DFT results

crystal  symmetry  case  functional  remark  density of electronic states g(E) within roughly 0.4 eV on either side of the Fermi level [states/eV per atom]
TiMo2Si6  C222  -  r2SCAN-L  -  0.346
SrAgCu2Sb2  P-3m1  Hf_Sr, 1 in 4  HSE  doubtful: this method may have relaxed the cell to another structure than the given one  0.240
Hf2S  P63/mmc  -  WC  -  0.470
Nb3MoCo8  Cm  neutral v_Co (site 2 of 6), 36-atom cell  SOGGA  -  1.463